{"compound": "Pt(MeCp)Me3 adsorbed on bare Co(0001)", "system": "non-dissociative adsorption, θ = 1.19 nm⁻²", "method": "rev-vdW-DF2", "remark": "at best metastable, as a reacted form is lower in r2SCAN+rVV10", "shortest adsorbate–surface C–Co distance [angstrom]": 2.18}